DFT results

- Hf3CdC2 (space group #194), +2.4% biaxial strain in the (11-20) plane: PBEsol volume 16.1 Å³ per atom